First-principles data

formula, symmetry, system, method, density of states within about 0.2 eV of the Fermi level [states/eV per atom], spin polarisation near the Fermi level [%], largest spin moment on one atom [μB]
Mo₂FeB₂ (molybdenum iron boride), P4/mbm, +2% strain applied along the [100] axis, DFT (PBE), 0.536, -25.95, 1.698